{"compound": "PtSO4", "space_group": "Cc", "method": "r2SCAN + SOC", "magnitude of the valence-band spin splitting [meV]": 34, "spin-splitting parameter α of the valence band [eV Å]": 0.21, "spin splitting of the conduction band [meV]": 1}
{"compound": "C6H4Br2ClN", "space_group": "#14", "method": "r2SCAN + SOC", "magnitude of the valence-band spin splitting [meV]": 0.00, "spin-splitting parameter α of the valence band [eV Å]": 0.00, "spin splitting of the conduction band [meV]": 0.00, "conduction-band spin-splitting coefficient α [eV Å]": 0.00}
{"compound": "C11H10O5", "space_group": "#4", "method": "r2SCAN + SOC", "magnitude of the valence-band spin splitting [meV]": 0.00, "spin splitting of the conduction band [meV]": 0.00}
{"compound": "SrGe2O5", "space_group": "#64", "method": "r2SCAN + SOC", "magnitude of the valence-band spin splitting [meV]": 0.00, "spin-splitting parameter α of the valence band [eV Å]": 0.00, "spin splitting of the conduction band [meV]": 0.00, "conduction-band spin-splitting coefficient α [eV Å]": 0.00}
{"compound": "C12H16CaCl2N4O4", "space_group": "C2/c", "method": "r2SCAN + SOC", "magnitude of the valence-band spin splitting [meV]": 0.00, "spin-splitting parameter α of the valence band [eV Å]": 0.00, "spin splitting of the conduction band [meV]": 0.00, "conduction-band spin-splitting coefficient α [eV Å]": 0.00}
{"compound": "lithium calcium hafnium chloride (Li2CaHfCl8)", "space_group": "#2", "method": "r2SCAN + SOC", "magnitude of the valence-band spin splitting [meV]": 0.00, "spin-splitting parameter α of the valence band [eV Å]": 0.00, "spin splitting of the conduction band [meV]": 0.00, "conduction-band spin-splitting coefficient α [eV Å]": 0.00}
{"compound": "C4H8Cd3N6O10S2", "space_group": "#14", "method": "r2SCAN + SOC", "magnitude of the valence-band spin splitting [meV]": 0.00, "spin-splitting parameter α of the valence band [eV Å]": 0.00, "spin splitting of the conduction band [meV]": 0.00, "conduction-band spin-splitting coefficient α [eV Å]": 0.00}
{"compound": "C7H11Cl3O", "space_group": "#2", "method": "r2SCAN + SOC", "magnitude of the valence-band spin splitting [meV]": 0.00, "spin-splitting parameter α of the valence band [eV Å]": 0.00, "spin splitting of the conduction band [meV]": 0.00, "conduction-band spin-splitting coefficient α [eV Å]": 0.00}
{"compound": "Ba2MgP2", "space_group": "Ibam", "method": "r2SCAN + SOC", "magnitude of the valence-band spin splitting [meV]": 0.00, "spin-splitting parameter α of the valence band [eV Å]": 0.00, "spin splitting of the conduction band [meV]": 0.00, "conduction-band spin-splitting coefficient α [eV Å]": 0.00}
{"compound": "KBeAlH6", "space_group": "P312", "method": "r2SCAN + SOC", "magnitude of the valence-band spin splitting [meV]": 4, "spin-splitting parameter α of the valence band [eV Å]": 0.13, "spin splitting of the conduction band [meV]": 0.00}
{"compound": "CdScO(AsO4)", "space_group": "#15", "method": "r2SCAN + SOC", "magnitude of the valence-band spin splitting [meV]": 0.00, "spin-splitting parameter α of the valence band [eV Å]": 0.00, "spin splitting of the conduction band [meV]": 0.00, "conduction-band spin-splitting coefficient α [eV Å]": 0.00}
{"compound": "Tl4PbI6", "space_group": "Pbam", "method": "r2SCAN + SOC", "magnitude of the valence-band spin splitting [meV]": 0.00, "spin-splitting parameter α of the valence band [eV Å]": 0.00, "spin splitting of the conduction band [meV]": 0.00, "conduction-band spin-splitting coefficient α [eV Å]": 0.00}
{"compound": "CsRbCaH4", "space_group": "I4mm", "method": "r2SCAN + SOC", "magnitude of the valence-band spin splitting [meV]": 28, "spin-splitting parameter α of the valence band [eV Å]": 0.12, "spin splitting of the conduction band [meV]": 3}
{"compound": "K2TiOSe2", "space_group": "C2/m", "method": "r2SCAN + SOC", "magnitude of the valence-band spin splitting [meV]": 0.00, "spin-splitting parameter α of the valence band [eV Å]": 0.00, "spin splitting of the conduction band [meV]": 0.00, "conduction-band spin-splitting coefficient α [eV Å]": 0.00}
{"compound": "NaTlTeF6", "space_group": "#163", "method": "r2SCAN + SOC", "magnitude of the valence-band spin splitting [meV]": 0.00, "spin-splitting parameter α of the valence band [eV Å]": 0.00, "spin splitting of the conduction band [meV]": 0.00, "conduction-band spin-splitting coefficient α [eV Å]": 0.00}
{"compound": "CsSr2IO6", "space_group": "#146", "method": "r2SCAN + SOC", "magnitude of the valence-band spin splitting [meV]": 0.00, "spin splitting of the conduction band [meV]": 0.00}